First-principles data

Task: estimate the PBEsol result for TcCaF₆ (space group Fm3̄m).
Answer: cell volume per atom 18 Å3/atom